Computed values

Calculations on the (Fᵢ–Y_Hf) defect complex in monoclinic hafnium dioxide (charge -2) with r2SCAN meta-GGA yield an average Bader charge of 2 O atoms 3.0 Å from the defect center (higher-valued of 2 types at that distance) of -1.29 e, a Q_O (Bader, single atom at r = 3.1 Å from the defect centre) of -1.36 e, a Q_Hf (Bader, single atom at r = 3.2 Å from the defect centre) of 2.66 e, an average Bader charge of 2 O atoms 3.3 Å from the defect center of -1.35 e, a Q_O (Bader, single atom at r = 3.5 Å from the defect centre) of -1.37 e and a Q_O (Bader, single atom at r = 3.6 Å from the defect centre) of -1.35 e.
Calculations on a surface O atom (bonded to 2 Zr, and to Hf of the adsorbate; 0.1 Å above the adsorbate-free surface's top heavy atom) beside the adsorbed product of the step Hf(NMe2)3* → Hf(NMe2)2* + NMe2* (earlier: Hf(NMe2)4 dissociates at its bond to NMe2) on bare (-111) surface of monoclinic ZrO₂ (coverage 0.75 per nm²) with r2SCAN on r2SCAN+rVV10 geometries (remark: the product may have lower forms) yield a ground-state Bader charge of O of -1.27 e and a Bader charge of O with the core hole (hole charge included) of -0.79 e.
Calculations on a surface O atom (bonded to Si, and to Hf of the adsorbate; 0.3 Å below the adsorbate-free surface's top heavy atom) beside the adsorbed product of the step O-Hf(NEtMe)3* + AcOH → O-Hf(NEtMe)2(OAc)* + HNEtMe (earlier: Hf(NEtMe)4 binds at O-H and loses NEtMe as HNEtMe) on α-cristobalite SiO₂(101) with 4.9 Q³ silanols/nm² (coverage 0.61 per nm²) with r2SCAN on r2SCAN+rVV10 geometries (remark: the product may have lower forms) yield a ground-state Bader charge of O of -1.49 e and a Bader charge of O with the core hole (hole charge included) of -0.84 e.
Calculations on a surface O atom (bonded to 2 Al, and to W of the adsorbate; 0.1 Å below the adsorbate-free surface's top heavy atom) beside reacted WF6 (split into F5W (on Al and O) and F (on Al)) on bare amorphous Al₂O₃ substrate (coverage 0.90 per nm²) with r2SCAN on r2SCAN+rVV10 geometries (remark: one small patch, and a learned potential made the glass; other products may be lower) yield a ground-state Bader charge of O of -1.34 e and a Bader charge of O with the core hole (hole charge included) of -0.83 e.